First-principles data

r²SCAN run on CaNi4Al8 [I4/mmm] finished: reflectance (450 nm) = 55 %, reflectance (550 nm) = 46 %, reflectance (633 nm) = 46 %, reflectance (650 nm) = 47 %
r²SCAN run on La2CoPN [P21/m] finished: field gradient Vzz (N) = -0.58 ×10²¹ V/m², field gradient's asymmetry (N) = 0.42, quadrupole coupling size (N) = 0.285 MHz, highest NQR line (N) = 0.243 MHz
r²SCAN run on LiTbS2 [R-3m] finished: distance to the next valence band = 0.08 eV
r²SCAN run on Pr4C2Cl5 [Immm] finished: electrons per atom (filled shells, Pr 5d) = 1.8, band centre from the Fermi level (filled shells, Pr 5d) = -3.59 eV, electrons per atom (filled shells, C 2p) = 3.1, band centre from the Fermi level (filled shells, C 2p) = -4.00 eV, electrons per atom (filled shells, Cl 3p) = 5.4, band centre from the Fermi level (filled shells, Cl 3p) = -5.95 eV
r²SCAN+rVV10 run on ClO2 [Pbca] finished: electron mass (along b) = 3.2 m_e, electron mass (along a) = 9.9 m_e, electron mass (along c) = 37 m_e
r²SCAN+rVV10 run on Rb2Na2SeS [P4mm] finished: volume = 28.8 Å³ per atom
r²SCAN+rVV10 run on BiSbS3 [Pnma] finished: hole density of states mass = 2.9 m_e, effective density of valence states at 300 K = 1.2e+20 per cm³, distance to the next valence band = 0.00 eV
r²SCAN+rVV10 run on La2YMgO [P4/mmm] finished: states at the Fermi level = 0.85 per eV per atom
r²SCAN+rVV10 run on La6CSe5 [C2/m] finished: width of hyperbolic range = 0.00 eV, mean interband ε2 from 800 to 2500 nm = 8.1
r²SCAN run on Sr2PdPt4As3 [P-4m2] finished: plasma frequency = 3.93 eV, rms Fermi velocity = 5.11 ×10⁵ m/s, resistivity times mean free path = 16.7 ×10⁻¹⁶ Ω m², lowest plasma frequency = 2.89 eV, highest plasma frequency = 4.36 eV, resistivity times mean free path along best axis = 13.9 ×10⁻¹⁶ Ω m²
r²SCAN run on Sc3MgPt4 [P4/mmm] (remark: metallic, and in good metals electrons carry most of the heat) finished: bulk over shear modulus = 3.52, longitudinal sound speed = 4.18 km/s, transverse sound speed = 1.90 km/s, mean sound speed = 2.14 km/s, Debye temperature = 247 K, minimum lattice thermal conductivity = 0.67 W/(m K)
r²SCAN run on Ca3Si4 [P63/m] finished: bulk over shear modulus = 1.38, longitudinal sound speed = 6.96 km/s, transverse sound speed = 4.23 km/s, mean sound speed = 4.67 km/s, Debye temperature = 494 K, minimum lattice thermal conductivity = 1.1 W/(m K)
r²SCAN run on BaSiN2 [Pnma] finished: nearest neighbours (Si–N) = 1.73 Å, nearest neighbours (Ba–N) = 2.73 Å
r²SCAN+rVV10 run on Ba3CeMnS6 [R-3c] finished: band centre from the valence band top (filled shells, Mn 3d) = -3.09 eV, electrons per atom (filled shells, S 3p) = 5.1, band centre from the valence band top (filled shells, S 3p) = -2.62 eV
r²SCAN run on Chevrel phase CdMo6S8 finished: electrons per atom (filled shells, Cd 4d) = 10, band centre from the Fermi level (filled shells, Cd 4d) = -9.26 eV, electrons per atom (filled shells, Mo 4d) = 5.2, band centre from the Fermi level (filled shells, Mo 4d) = -2.74 eV, electrons per atom (filled shells, S 3p) = 4.5, band centre from the Fermi level (filled shells, S 3p) = -3.96 eV
r²SCAN run on CaY2Au [Cmcm] finished: mean Bader charge (Ca) = 1.23 e, mean Bader charge (Y) = 0.72 e, mean Bader charge (Au) = -2.67 e